According to r2SCAN+rVV10, the (0001) surface plane of rhombohedral La<sub>5</sub>Fe<sub>2</sub>B<sub>6</sub> (R-3m) has a γ<sub>surf</sub> of 0.84 J/m^2.
At the r2SCAN level, the (132) surface plane of orthorhombic Y<sub>5</sub>HfIr<sub>6</sub> (Cmmm) shows a γ<sub>surf</sub> of 1.49 J/m^2.
At the r2SCAN level, the (331) surface plane of half-Heusler NbCoSn (without spin polarization) (remark: may be polar) shows a γ<sub>surf</sub> of 2.37 J/m^2.
At the r2SCAN level, the (10-2) surface plane of monoclinic Ti<sub>3</sub>NbC (C2/m) shows a γ<sub>surf</sub> of 2.05 J/m^2.
According to r2SCAN+U, the (31-1) surface plane of monoclinic SrCa<sub>3</sub>O<sub>4</sub> (C2/m) has a γ<sub>surf</sub> of 0.71 J/m^2.
At the r2SCAN level, the (001) surface plane of triclinic strontium germanate (P-1) shows a γ<sub>surf</sub> of 0.65 J/m^2.
At the r2SCAN+rVV10 level, the (10-10) surface plane of hexagonal Na<sub>3</sub>Y<sub>3</sub>(BO<sub>3</sub>)<sub>4</sub> (P6<sub>3</sub>mc) shows a γ<sub>surf</sub> of 0.85 J/m^2.
According to r2SCAN, the (10-1) surface of BiTa3O9 (P21/m) has a γ<sub>surf</sub> of 0.81 J/m^2.
At the r2SCAN level, the (112) surface plane of tetragonal Mg<sub>5</sub>Ag<sub>3</sub> (I4/mcm) shows a γ<sub>surf</sub> of 0.93 J/m^2.
According to r2SCAN, the (100) surface plane of zircon-type yttrium arsenate (I4<sub>1</sub>/amd) has a γ<sub>surf</sub> of 0.71 J/m^2.
According to r2SCAN, the (113) surface plane of tetragonal Li<sub>2</sub>MgIn<sub>8</sub> (P4/mmm) has a γ<sub>surf</sub> of 0.45 J/m^2.
At the r2SCAN level, the (100) surface plane of tetragonal TiHg (P4/mmm) shows a γ<sub>surf</sub> of 1.49 J/m^2.
At the r2SCAN level, the (131) surface plane of orthorhombic Ti<sub>3</sub>GeO (Cmcm) shows a γ<sub>surf</sub> of 1.73 J/m^2.
At the r2SCAN level, the (001) surface of Sc2V3Si4 (P21/c) shows a γ<sub>surf</sub> of 2.29 J/m^2.
At the r2SCAN+rVV10 level, the (101) surface plane of orthorhombic Na<sub>13</sub>Cd<sub>3</sub> (Amm2) shows a γ<sub>surf</sub> of 0.33 J/m^2.
According to r2SCAN, the (010) surface plane of orthorhombic CsSmCdTe<sub>3</sub> (Cmcm) (remark: may be polar) has a γ<sub>surf</sub> of 0.54 J/m^2.
According to r2SCAN+rVV10, the (010) surface plane of monoclinic AgMgGaTe<sub>3</sub> (Cm) has a γ<sub>surf</sub> of 0.38 J/m^2.
According to r2SCAN, the (100) surface plane of orthorhombic lithium metasilicate (Cmc2<sub>1</sub>) has a γ<sub>surf</sub> of 0.69 J/m^2.
According to r2SCAN+rVV10, the (110) surface of AgZnGaTe3 (I-42d) has a γ<sub>surf</sub> of 0.40 J/m^2.
According to r2SCAN+rVV10, the (211) surface plane of eulytine (bismuth orthosilicate) has a γ<sub>surf</sub> of 1.13 J/m^2.
At the r2SCAN level, the (11-23) surface of Dy2Fe14Al3 (R-3m) shows a γ<sub>surf</sub> of 1.85 J/m^2.
According to r2SCAN, the (10-14) surface plane of rhombohedral cobalt titanate (R-3) has a γ<sub>surf</sub> of 0.98 J/m^2.
According to r2SCAN+rVV10, the (011) surface of Ag3Cu3P2S8 (P1) has a γ<sub>surf</sub> of 0.38 J/m^2.
At the r2SCAN level, the (011) surface plane of monazite-type bismuth phosphate shows a γ<sub>surf</sub> of 0.46 J/m^2.